Calculated properties

| Compound | Space group | Case | Theory | Remark | Result |
|---|---|---|---|---|---|
| monoclinic N1 Ti1 Zr1 | C2/m | (001) face, 9.9 Å film | r2SCAN+SOC | - | work function φ 3.82 eV |
| tetragonal Ag4 Al1 Cd1 In2 La2 | P4mm | - | revTPSS | doubtful: it includes the strain energy of another functional's geometry | ΔE<sub>mix</sub> vs. P4/mmm LaAg<sub>2</sub>AlIn and P4/mmm LaAg<sub>2</sub>CdIn 2.713 meV/atom |
| orthorhombic As2 Ca1 | Pnma | (010) face, 7.6 Å film | mTASK | - | valence band maximum below the vacuum level 3.77 eV |
| monoclinic Bi2 Br2 Mg1 Mn1 S4 | C2/m | (110) face, 11.1 Å film | r²SCAN | not the ground state | maximum atom-resolved spin moment 4.481 μB |
| monoclinic Ag1 Ca2 Ga1 N1 | P2<sub>1</sub>/m | (001) face, 14.7 Å film | r²SCAN | - | work function φ 2.45 eV |
| trigonal Au3 Cu1 Sn4 | P-3m1 | neutral missing gold atom (V<sub>Au</sub>) (site 3 of 4), 48-atom cell | r2SCAN+SOC | - | mean density of states in a window of roughly ±0.4 eV centred on E<sub>F</sub> 0.347 states/eV per atom |
| V3Rh2 | I4/mmm | (110) surface, 8.3 Å film | GGA-PBEsol | - | work function φ 4.73 eV |
| Zr6B2CS3 | C2/m | (100) surface, 22.5 Å film | WC | doubtful: it includes the strain energy of another functional's geometry | surface energy σ 1.41 J m⁻² |
| tetragonal Ge1 Ir1 Pd1 | P4/nmm | (100) face, 7.7 Å film | MACE-MPA-0 (machine-learned potential) | - | surface energy σ 1.50 J m⁻² |
| Rb2CdSnCl6 | R-3 | - | r2SCAN+rVV10 | - | directionally averaged hole effective mass (harmonic mean) 0.755 m_e |
| SrSbO2Cl | Cmcm | (100) surface, 11.3 Å film | GGA-PBEsol | - | electron affinity 4.24 eV |
| In3BiSb2S6 | Cm | - | rVV10 | - | directionally averaged hole effective mass (harmonic mean) 0.342 m_e; maximum phonon frequency at Γ (simulation cell) 231.2 1/cm; ΔE<sub>mix</sub> vs. R3m InBiS<sub>2</sub> and R3m InSbS<sub>2</sub> -0.884 meV/atom |
| CdZn7S6Se2 | P3m1 | neutral Zn-on-S antisite (site 1 of 6), 48-atom cell | DD-r2SCANH | - | calculated widest gap in the density of states around E<sub>F</sub> 1.389 eV |
| tetragonal Ga4 Hf1 V2 | I4/mmm | (101) face, 8.0 Å film | vdW-DF3-opt1 | - | mean density of states in a window of roughly ±0.2 eV centred on E<sub>F</sub> 0.839 states/eV per atom |
| triclinic As3 Ga5 In1 Sb3 | P1 | mercury on the gallium site (Hg<sub>Ga</sub>) (site 4 of 5), 1 in 20 | SOGGA | doubtful | substitution energy E<sub>sub</sub> 0.85 eV |
| monoclinic Ag4 Cu1 La8 Mg2 Zn1 | P2/m | - | GGA-PBEsol | - | calculated energy gap 0.00 eV |
| triclinic Al7 Co1 Ni3 Rh3 | P1 | neutral antisite cobalt on the nickel sublattice (Co<sub>Ni</sub>) (next to 8 Al, 2 Co and 4 Rh), 28-atom cell, from the pure elements | MACE-MPA-0 (machine-learned potential) | - | defect formation energy 0.05 eV |
| orthorhombic Co2 Y2 Zr1 | Immm | (100) face, 5.6 Å film | GGA-PBEsol | - | work function φ 3.42 eV |
| tetragonal In2 S4 Te1 | I4/m | neutral missing tellurium atom (V<sub>Te</sub>), 28-atom cell | HLE17 | doubtful: the moment doesn't fit the electron count, so bands are partly filled on this k-mesh | M<sub>tot</sub> per cell 0.984 μB; maximum atom-resolved spin moment 0.255 μB |
| Y3Pd2Ga | P4/mmm | Ti substituting for Y (8-fold site), 1 in 12 | HISS | - | mean density of states in a window of roughly ±0.4 eV centred on E<sub>F</sub> 0.479 states/eV per atom |
| cubic Ag2 Ca1 In1 | Fm-3m | (110) face, 4.9 Å film | r²SCAN | - | surface energy σ 0.66 J m⁻² |
| monoclinic Al3 As5 Ga2 | Cm | (010) face, 6.0 Å film | vdW-DF3-opt2 | - | calculated energy gap 0.36 eV |
| tetragonal Al5 Co2 Ni2 Rh1 | P4/mmm | (110) face, 8.1 Å film | MACE-MPA-0 (machine-learned potential) | - | surface energy σ 1.81 J m⁻² |
| Ti2WTa2C5 | R-3m | - | rMS-RPBEl | - | mean density of states in a window of roughly ±0.4 eV centred on E<sub>F</sub> 0.312 states/eV per atom |
| Ti4Ru5Al | P4/mmm | (101) surface, 6.0 Å film | HSE06 | - | mean density of states in a window of roughly ±0.2 eV centred on E<sub>F</sub> 0.315 states/eV per atom |
| trigonal Al1 As1 Ga1 P1 | P3m1 | (11-20) face, 7.8 Å film | GGA-PBEsol | - | electron affinity 4.02 eV |
| tetragonal Sn1 Te3 | P4/nmm | (100) face, 8.8 Å film | MS-PBEl | doubtful: it includes the strain energy of another functional's geometry | surface energy σ 0.20 J m⁻² |
| orthorhombic Bi1 Ca1 I1 O2 | Cmcm | (110) face, 15.7 Å film | HSE12 | - | valence band maximum below the vacuum level 6.21 eV |
| tetragonal Pb1 Pd2 Sc2 | P4/mbm | - | HSE06 | - | E<sub>form</sub> -0.94 eV atom⁻¹ |
| LaVO4 | I41/a | (001) surface, 14.8 Å film | mTASK | - | valence band maximum below the vacuum level 6.93 eV |
| CaNiAl | Pbcm | (010) surface, 7.5 Å film | r²SCAN | - | work function φ 2.95 eV |
| trigonal Al2 Pr1 Si2 | P-3m1 | - | PBEsol+SOC | - | total magnetic moment per atom 0.46 μ_B/atom |